Computed values

Crystal; System; Functional; Mean bond length from Sn to the ligand's phosphoryl O [Å]; Mean bond length from Sn to hydroxide [Å]; Mean bond length from Sn to water [Å]; Number of hydrogen bonds donated to the outer waters; Number of hydrogen bonds accepted from the outer waters
[Sn(H2PO4)2(OH)2(H2O)2] species in an aqueous medium; "octahedral, singlet, ligand bound by 2 phosphoryl O, protonated at phosphoryl O ×4; ligand, in any protonation state: phosphate"; B3LYP-D4/C-PCM with 12 explicit outer waters; 2.077; 2.032; 2.157; 6; 6